First-principles data

formula	space group	case	method	remark	result
clean (111) surface of platinum	-	Co atom (in C11H10Co2O5; bonded to 4 C, and to Pt of the surface) of the adsorbed product of the step CCTBA → CO* + C11H10Co2O5* (CCTBA dissociates at its Co-C bond), θ = 0.94 nm⁻²	RPBE ΔSCF on r2SCAN+rVV10 geometries	not checked against measurements; the program warned about the relaxation's electronic state; the product may have lower forms; less sure for a transition metal in a compound	core-level Co 2p3/2 binding-energy shift (relative to Co bonded to 5 C and Co in gaseous CCTBA, after adding the adsorbate-free surface's work function) -2.05 eV
gaseous Zn(CF3)2	-	name: bis(trifluoromethyl)zinc	binary-encounter-Bethe (BEB) theory on G0W0 levels//ωB97X-D3(BJ)	not checked against measurements	electron-impact ionization rate coefficient (Maxwellian electrons, kT = 2 eV) 5.4e-17 m³/s; electron-impact ionization rate coefficient (Maxwellian electrons, kT = 3 eV) 6.9e-16 m³/s; electron-impact ionization rate coefficient (Maxwellian electrons, kT = 5 eV) 6.9e-15 m³/s; electron-impact ionization rate coefficient (Maxwellian electrons, kT = 10 eV) 5.3e-14 m³/s
reaction Hf(NH2)CpCl* → Hf(NH2)(Cp)* + Cl* on Hf/N-terminated HfN(100)	-	-	rev-vdW-DF2	this method missed its lab check	activation barrier from the adsorbed reactant 0.47 eV
nickel interstitial in amorphous Si4O5N2	-	charge state -1, averaged over the lowest-energy site in each cell	r2SCAN meta-GGA	a learned potential made the glass	Bader charge of Ni 0.36 e; net spin moment 1 μB
Zn impurity at the Σ27 (115)/[1-10] symmetric tilt grain boundary in fcc Cu	-	occupying Cu lattice sites, 3.01 solutes per nm²	r2SCAN + Landauer transport	this method missed its lab check on pure metals' clean boundaries; may depend on the cell's size; may not be converged; the boundary changed form in its last relaxation	specific resistance added to the clean boundary's 0.015 fΩ m²; specific resistance 0.137 fΩ m²; mean electron reflection probability 13.4 %; Landauer conductance per area 0.9784 ×10¹⁵ S/m²
amorphous gallium-zinc oxide (1:5 Ga:Zn)	-	H atom (neighbours Zn at 1.69 Å (which has 3 O), Zn at 1.88 Å (4 O); nearest O at 2.58 and 2.71 Å) at an O vacancy with one H 2.8 Å away (charge -1; as H on metal; the missing O was bonded to 1 Ga and 2 Zn; the metals nearest to the vacant site are Zn at 1.5 Å, Ga at 1.6 Å, Zn at 1.9 Å, Zn at 3.2 Å and Zn at 3.5 Å)	LAK on r2SCAN geometries	such values missed their lab check, which had only other elements; a learned potential made the glass; metals trap two of the electrons, and in HSE06 such forms are almost never as stable as charge +1	quadrupole coupling C_Q of ²H 0.040 MHz; field-gradient asymmetry η 0.72
hexagonal gallium nitride	-	Fe–O complex (Fe_{Ga}–O_{N}), charge +1, spin 5/2, about Cs symmetry, nucleus: O with 3 Ga at 2.02 to 2.04 Å and 1 Fe at 2.03 Å, part of the defect, 2.03 Å from the atom with the most spin	HSE06 hybrid DFT	-	net p spin on the atom (in its PAW sphere) 0.075 electrons
ZrSiO4	I41/amd	Mo on Si's site	HSE06 hybrid DFT	a charge may not be stable; the carriers may be the host's own	lowest stable charge -4 e
heavily lead-doped In2O3 (Ia-3) with 6.25% indium-site substitution (1.9×10²¹ cm⁻³)	-	ordered array of neutral impurities, 6 nearest-neighbor O, pure host's r2SCAN lattice, local symmetry 2, spin-orbit coupling neglected	r2SCAN meta-GGA	not checked against measurements; another form is close in energy, and other methods may prefer it; its carriers are neither clearly free nor bound; the conduction band edge is ill-defined	shift on doping of the lowest level into which the conduction band edge splits (majority spin) -0.482 eV; spectral weight of the lowest level into which the conduction band edge splits (majority spin) 85 %; shift on doping of the second-lowest level into which the conduction band edge splits (majority spin) 1.629 eV; spectral weight of the second-lowest level into which the conduction band edge splits (majority spin) 14 %
cubic dysprosium oxide	-	Bi atom occupying a Dy lattice site (Bi_{Dy}), site 8a, first coordination shell 6 × O, average site–O distance 2.28 Å	r2SCAN with HSE06 band edges	-	zero phonon line (electron capture at charge +2) 3.67 eV; relaxation energy (electron capture at charge +2) 1.16 eV; mean phonon energy (electron capture at charge +2) 68 meV; lower bound on the Huang Rhys factor (electron capture at charge +2) 17.1; classical barrier to nonradiative capture (electron capture at charge +2) 1.35 eV; emission width at 300 K (electron capture at charge +2) 0.71 eV
amorphous indium-zinc oxide (1:2 In:Zn)	-	Zn atom (bonded to 4 O; 3.40 Å from the defect) at an O vacancy holding one H (charge -1; as H on metal; the missing O was bonded to 3 Zn; nearest metals Zn at 1.7 Å, Zn at 1.7 Å, Zn at 2.8 Å, Zn at 3.1 Å and In at 3.1 Å)	HSE06 on r2SCAN geometries	such values missed their lab check; a learned potential made the glass; it may ionize in a larger cell; metals trap two of the electrons, and in HSE06 such forms are almost never as stable as charge +1; includes a lasting rearrangement of the glass; the sign means little, as η is near 1	quadrupole coupling C_Q of ⁶⁷Zn -14.5 MHz
Al vacancy near the interface of Al0.25Ga0.75N strained in-plane to the GaN(0001) lattice	-	1.0 Å into Al0.25Ga0.75N from interface 2, the N-polarity (000-1) surface of GaN adjoining Al0.25Ga0.75N, 4 N first neighbours	TASK	one site in one model; a broken-symmetry spin state; the same calculation in HSE06 missed its lab check	effective correlation energy U (charge 0) 0.87 eV
bare W(110)	-	surface W atom (bonded to 10 W, and to N and Ta of the adsorbate; 0.2 Å above the adsorbate-free surface's top heavy atom) beside the adsorbed product of the step Ta(NMe2)5 → Ta(NMe2)4* + NMe2*, coverage 0.88 per nm²	r2SCAN+rVV10	the product may have lower forms	shortest bond length W-W 2.72 Å; longest bond length W-W 3.24 Å; bond length W-N (to the adsorbate) 2.24 Å; bond length W-Ta (to the adsorbate) 2.82 Å
reaction ZrF4* + AlCl2* → AlCl2F* + ZrF3* on Al-terminated D023-ZrAl3(110)	-	-	harmonic transition-state theory on r2SCAN+rVV10//rev-vdW-DF2	the same calculation in rev-vdW-DF2 missed its lab check on barriers	log10 of the forward rate constant in s⁻¹ (200 °C, per site at unit coverages) 5.4; log10 of the forward rate constant in s⁻¹ (300 °C, per site at unit coverages) 6.7; log10 of the forward rate constant in s⁻¹ (400 °C, per site at unit coverages) 7.7; log10 of the backward rate constant in s⁻¹ (300 °C, per site at unit coverages) 10.3
indium and yttrium co-doped AlN, hexagonal BN-like polymorph with planarity enforced, 4.17% and 4.17% of cation sites respectively	-	zero external stress, random alloy modelled by one Al44In2Y2N48 SQS	DFT-LDA	not checked against measurements	lattice constant a 3.323 Å; lattice constant c 4.194 Å
first intermediate in the aqueous cleavage of the Si-O bond of Si(OSiH3)F2-OSiH3 (a cluster model of SiO2) by acid hydrolysis with H3O⁺	-	6 further explicit waters, etchant at 1 mol/L, associative path; at this point: adduct	ωB97M-V/SMD//B3LYP-D4	-	Si-O Wiberg bond order (bond to the leaving group) 0.71; intrinsic atomic orbital charge on the central Si 1.97 e; intrinsic atomic orbital charge on the leaving O -1.02 e
clean Si-Co-Si trilayer-terminated CoSi2(111)	-	Cl atom (in Cl2Sn; bonded to Sn, and to Si of the surface; one of 2 alike) of reacted SnCl4 (split into Cl2Sn (on Co and Si) and 2 × Cl (on Co and Si)), θ = 0.91 nm⁻²	r2SCAN ΔSCF on r2SCAN+rVV10 geometries	its lab check passed, but had no case like this; other products may be lower	core-level Cl 2p3/2 binding energy (from the Fermi level, calibrated to one measured line) 198.62 eV
tungsten interstitial in amorphous Al3O3N	-	midgap Fermi level	HSE06 on r2SCAN geometries	not checked against measurements; a learned potential made the glass; a higher charge may be more stable	most stable charge state 3 e
C replacing O, plus added H, near the interface of an amorphous Al2O3 layer on amorphous InGa3Zn2O8	-	1.8 Å into the a-InGa3Zn2O8 from interface 1	HSE06 hybrid DFT	one site in one model; one charge is only metastable; the glass itself may hold the carrier; includes a wider rearrangement of the stack; its depth differs with its charge; this method missed its lab check	transition level above valence band of amorphous InGa3Zn2O8 (+1/0) 2.90 eV
amorphous indium-gallium oxide (2:1 In:Ga)	-	O atom (bonded to 3 In and 1 Ga; 3.70 Å from the defect) at interstitial H (charge -1; as H on metal; nearest metals In at 1.8 Å, Ga at 2.5 Å, Ga at 2.8 Å, Ga at 2.9 Å and Ga at 3.0 Å)	r2SCAN meta-GGA	not checked against measurements; a learned potential made the glass; usually not the lowest form at this charge; includes a lasting rearrangement of the glass; without the cell's charged background, about 0.2 eV higher per unit of positive charge; with the core hole its sign may differ	initial-state O 1s binding-energy shift (relative to its element's mean in the defect-free film) 0.22 eV; initial-state O 1s binding-energy shift (relative to the same atom without the defect) -0.10 eV
surface reaction SiH4_ad → SiH3_ad + H_ad on Si-terminated NiSi2(111) in the presence of 15.6 coadsorbed Ni per nm²	-	lateral cell area: 1.15 nm²	rev-vdW-DF2	this method missed its lab check on clean surfaces' barriers; it binds differently on the clean surface	energy of the transition state less that on the clean surface, both relative to the gas -2.09 eV
hexagonal lanthanum oxide	P-3m1, no. 164	C atom occupying an O lattice site (C_{O}), overall spin moment 0 μB when the defect charge is +4, 1 μB when it is +3, metastable arrangement when it is +4	HSE06 hybrid DFT	one charge is never the lowest (negative U)	transition level above valence band (+4/+3) 2.70 eV; transition level below conduction band (+4/+3) 2.53 eV
aqueous oxidation of the Si-Sb bond of SiH2(OH)-SbH2 (a cluster model of antimony-doped silicon) by H2O2 with HF	-	stepwise oxidation, alternative to the lowest path found, 3 added explicit waters, 1 M preassembled etchant	r2SCAN-D4/SMD//B3LYP-D4	this method missed its lab check	Gibbs energy barrier at 25 °C (largest rise from the reactants or any minimum reached first) 59.3 kJ/mol
bare rutile TiO2(110)	-	ordered monolayer of the carboxylic acid C12H24O2 (R-COOH → RCOO* + H*, R = undecyl, H* on a surface anion), packing density 3.49 molecules/nm², 2 per supercell	BEEF-vdW on rev-vdW-DF2 geometries	this kind of calculation missed its lab check; sensitive to the slab's thickness; such changes were mostly too negative	change in work function on coating (the step in the vacuum level, with no band bending) -1.12 eV
amorphous gallium-zinc oxide (2:1 Ga:Zn)	-	O atom (neighbours Ga at 1.86 Å (which has 5 O), Ga at 1.87 Å (4 O), Ga at 1.94 Å (4 O)), quenched sample no. 3, free of defects, convolved with a 1 eV broadening function, energies calibrated on the observed peak of ZnO	LAK with a full core hole on r2SCAN geometries	not checked against measurements; a learned potential made the glass	peak cross-section of the O K-edge absorption (1st of 3 peaks) 1.15 Mb; peak cross-section of the O K-edge absorption (2nd of 3 peaks) 0.95 Mb; peak cross-section of the O K-edge absorption (3rd of 3 peaks) 0.46 Mb
gaseous VO(OMe)2	-	name: dimethoxooxovanadium	binary-encounter-Bethe (BEB) theory on G0W0 levels//ωB97X-D3(BJ)	not checked against measurements	total electron-impact ionization cross section at 10 eV 0.0475 Å²; total electron-impact ionization cross section at 12 eV 0.349 Å²; total electron-impact ionization cross section at 15 eV 1.69 Å²; total electron-impact ionization cross section at 20 eV 4.65 Å²; total electron-impact ionization cross section at 30 eV 9.15 Å²; total electron-impact ionization cross section at 50 eV 13.3 Å²
gas-phase formation of IrH2F4 and AlH2F from IrHF5 and AlH3 via ligand exchange	-	-	transition-state theory with Eckart tunneling on PW6B95-D3(BJ)//ωB97X-D3(BJ)	not checked against measurements; in ωB97M-V at 300 °C it's limited by collisions, so only an upper bound; needs a change of spin, so may be far slower; overstated, as the saddle lies below the reactants; a path in another spin may be far faster; strong spin-orbit coupling is left out	log10 of the rate constant in cm³ molecule⁻¹ s⁻¹ (100 °C, quartet path, high-pressure limit) -9.4; log10 of the rate constant in cm³ molecule⁻¹ s⁻¹ (200 °C, quartet path, high-pressure limit) -9.3; log10 of the rate constant in cm³ molecule⁻¹ s⁻¹ (300 °C, quartet path, high-pressure limit) -9.3; log10 of the rate constant in cm³ molecule⁻¹ s⁻¹ (400 °C, quartet path, high-pressure limit) -9.2
SiOₓ glass (x = 1.5, simulated as Si44O66)	-	one HF molecule	r2SCAN+rVV10	not checked against measurements; the glass is a bond-switching model	solution energy at the lowest site (from the free gas, negative if bound, median over 5 cells) -0.59 eV; solution energy at the lowest site with zero-point energy (from the free gas, negative if bound, median over 5 cells) -0.52 eV
reaction TiCpCl3(g) + 7/2 SiH4(g) → TiSi2(s) + CpH(g) + 3/2 SiCl2(g) + 13/2 H2(g)	-	-	CCSD(T) with measured sublimation enthalpies and rev-vdW-DF2's formation energy of the solid	-	reaction enthalpy at 298 K 2.28 eV
[Cr(C3H4N2)(H2O)5]³⁺(aq) + C3H4N2(aq) ⇌ [Cr(C3H4N2)2(H2O)4]³⁺(aq) + H2O	-	ligand, in any protonation state: pyrazole	LC-ωPBE-D3(BJ)/SMD//B3LYP-D4 with no outer waters	the same calculation in ωB97M-V/SMD missed its lab check; the method's mean absolute error on like measurements is 10.4 log units	log10 of the binding constant at 25 °C 5.1
Al7BN8	Cm, no. 8	Li atom occupying a B lattice site (Li_{B}), chemically ordered alloy	r2SCAN with HSE06 band edges + a polaron self-interaction correction	-	zero phonon line (electron capture at charge -1) 3.33 eV; relaxation energy (electron capture at charge -1) 0.75 eV; mean phonon energy (electron capture at charge -1) 81 meV; lower bound on the Huang Rhys factor (electron capture at charge -1) 9.2; classical barrier to nonradiative capture (electron capture at charge -1) 2.24 eV; emission width at 300 K (electron capture at charge -1) 0.61 eV
amorphous gallium-zinc oxide (1:1 Ga:Zn)	-	O atom (bonded to 3 Ga; 2.60 Å from the defect) at an O vacancy holding two H (charge +2; as one H on metal and a hydroxyl; the missing O was bonded to 2 Ga and 1 Zn; nearest metals Ga at 1.7 Å, Ga at 1.9 Å, Zn at 2.3 Å, Zn at 2.7 Å and Ga at 3.4 Å)	LAK on r2SCAN geometries	such values missed their lab check; a learned potential made the glass	quadrupole coupling C_Q of ¹⁷O 4.21 MHz